First-principles data

| compound | space group | method | stabilization energy of the best altermagnetic state over the best non-altermagnetic state [meV per magnetic atom] |
|---|---|---|---|
| orthorhombic Cr2SiO4 | Fddd | r2SCAN | -7.0 |
| monoclinic VMnSrO5 | C2/c | r²SCAN+U | -1.9 |
| monoclinic MoBr2 | P2_1/c | r²SCAN+U+rVV10 | -25.5 |
| tetragonal CoCaC | P4_2/mmc | r2SCAN | -143.4 |
| tetragonal Ga4NiCo2 | I4/mmm | r2SCAN | -21.8 |
| TiTcO4 | P-421m | r²SCAN+U | -1.8 |
| tetragonal MnO | P4_2/mnm | r²SCAN+U | -3.7 |
| InOsO4 | Pnc2 | r2SCAN | -19.4 |
| monoclinic In2FeMnO6 | Pc | r2SCAN | -4.8 |
| orthorhombic ScGdO3 | - | r2SCAN | -0.5 |
| monoclinic HgCuO2 | P2_1/c | r²SCAN+U | -4.2 |
| tetragonal Ni2ZnO4 | I4_1/amd | r²SCAN+U | -2.4 |
| tetragonal CrMn2O6 | P4_2/mnm | r²SCAN+U | -4.8 |
| monoclinic FeO | C2/c | r²SCAN+U | -6.7 |
| monoclinic Ti2La4O9 | P2/c | r²SCAN+U | -6.2 |
| tetragonal MnCeCl6 | P4_2nm | r²SCAN+U | -1.1 |